{"formula": "Hf3Ti2Sb3", "sg": "P63/mcm", "case": "Nb_Ti center, 25% Nb doping", "xc": "HSE", "density of states within about 0.4 eV of the Fermi level [states/eV per atom]": 0.626}
{"formula": "Hf4AuGeN2", "sg": "P-6m2", "xc": "r2SCAN+SOC", "density of states within about 0.4 eV of the Fermi level [states/eV per atom]": 0.364}
{"formula": "MnPt14Pd", "sg": "P4/mmm", "case": "Va_Pt^× center (site 3 of 5), 32-site supercell", "xc": "BEEF-vdW", "density of states within about 0.4 eV of the Fermi level [states/eV per atom]": 1.356, "spin polarisation near the Fermi level [%]": 6.34, "net spin moment of the cell [μB]": 8.619, "largest spin moment on one atom [μB]": 3.862}
{"formula": "Sc8SnSb5", "sg": "I-4", "case": "N_i^× center, 28-site supercell", "xc": "GGA-PBEsol", "density of states within about 0.4 eV of the Fermi level [states/eV per atom]": 0.811}
{"formula": "B2 CoFe", "sg": "Pm-3m", "xc": "r2SCAN+rVV10", "density of states within about 0.4 eV of the Fermi level [states/eV per atom]": 0.418, "spin polarisation near the Fermi level [%]": -36.58, "largest spin moment on one atom [μB]": 3.084, "lab value": "ordered moment 3 μB (CuZn type, for Fe, ordered state)"}
{"formula": "Ca5Ga3", "sg": "Fmmm", "case": "neutral Ca-on-Ga antisite (site 2 of 3), 32-atom cell", "xc": "HSE12s", "remark": "doubtful: the average over energy may be far from the value at the Fermi level itself, and can even change the other way", "density of states within about 0.4 eV of the Fermi level [states/eV per atom]": 0.602}
{"formula": "ScBiRu2O6", "sg": "R3", "case": "neutral O interstitial, 30-atom cell", "xc": "rVV10", "remark": "doubtful: the average over energy may be far from the value at the Fermi level itself, and can even change the other way", "density of states within about 0.4 eV of the Fermi level [states/eV per atom]": 0.634}
{"formula": "MgAlB4", "sg": "P6/mmm", "xc": "GGA-PBEsol", "density of states within about 0.4 eV of the Fermi level [states/eV per atom]": 0.121}
{"formula": "CaMg2Au2", "sg": "I4/mmm", "xc": "HSE12s", "density of states within about 0.4 eV of the Fermi level [states/eV per atom]": 0.372}
{"formula": "Ti8Co3Ag", "sg": "P4/mmm", "xc": "GGA-PBEsol", "density of states within about 0.4 eV of the Fermi level [states/eV per atom]": 0.884, "spin polarisation near the Fermi level [%]": 0.57, "largest spin moment on one atom [μB]": 0.377}
{"formula": "LaRuPd2Al4", "sg": "R-3m", "case": "Pd_Al^× center (13-fold site), 32-site supercell", "xc": "r2SCAN+SOC", "density of states within about 0.4 eV of the Fermi level [states/eV per atom]": 0.400}
{"formula": "CaPd12", "sg": "P6/mmm", "xc": "r2SCAN+rVV10", "density of states within about 0.4 eV of the Fermi level [states/eV per atom]": 1.321}
{"formula": "Sc3Fe8Ga", "sg": "R3m", "case": "Pt_Fe center (site 2 of 4), 12.5% Pt doping", "xc": "r²SCAN", "density of states within about 0.4 eV of the Fermi level [states/eV per atom]": 0.660, "spin polarisation near the Fermi level [%]": -28.51, "net spin moment of the cell [μB]": 13.96, "largest spin moment on one atom [μB]": 2.400}
{"formula": "Zr3Ti3GaSb2", "sg": "P-62m", "case": "Pb substituting for Sb, 1 in 6", "xc": "GGA-PBEsol", "density of states within about 0.4 eV of the Fermi level [states/eV per atom]": 0.633}
{"formula": "Rh5Si3", "sg": "Pbam", "xc": "rMS-RPBEl", "density of states within about 0.4 eV of the Fermi level [states/eV per atom]": 0.456}
{"formula": "Ba4CaZn", "sg": "P4/mmm", "xc": "HSE", "density of states within about 0.4 eV of the Fermi level [states/eV per atom]": 1.137}
{"formula": "Ta3W2Mo", "sg": "Pm", "case": "Va_Ta^× center (next to 5 Ta and 3 W), 36-site supercell", "xc": "optB88-vdW", "density of states within about 0.4 eV of the Fermi level [states/eV per atom]": 0.763}
{"formula": "Y5Ni2As", "sg": "Fmmm", "case": "Va_Y^× center (3-fold site), 32-site supercell", "xc": "LDA", "density of states within about 0.4 eV of the Fermi level [states/eV per atom]": 0.907}
{"formula": "RhSn2", "sg": "I4/mcm", "case": "Li_Sn center, sublattice concentration 1/16", "xc": "GGA-PBEsol", "density of states within about 0.4 eV of the Fermi level [states/eV per atom]": 0.416}
{"formula": "CaCo2SiGe", "sg": "I4mm", "case": "neutral Ge vacancy, 25-atom cell", "xc": "mBEEF", "density of states within about 0.4 eV of the Fermi level [states/eV per atom]": 0.559}
{"formula": "HfNi6Sb", "sg": "P4/mmm", "case": "Zr_Hf center, sublattice concentration 1/4", "xc": "r²SCAN", "density of states within about 0.4 eV of the Fermi level [states/eV per atom]": 0.533}
{"formula": "Ca5TaN4F2", "sg": "Amm2", "case": "Va_Ca^× center (4-fold site), 36-site supercell", "xc": "r²SCAN", "remark": "doubtful: a missing or small moment may come from starting with too little spin, or none", "density of states within about 0.4 eV of the Fermi level [states/eV per atom]": 0.081}
{"formula": "HfPd3", "sg": "Pm-3m", "case": "Va_Pd^× center, 32-site supercell", "xc": "r²SCAN", "remark": "doubtful", "density of states within about 0.4 eV of the Fermi level [states/eV per atom]": 0.382}
{"formula": "TiIrP", "sg": "Pnma", "case": "P_Ti^× center, 24-site supercell", "xc": "GGA-PBEsol", "density of states within about 0.4 eV of the Fermi level [states/eV per atom]": 0.423}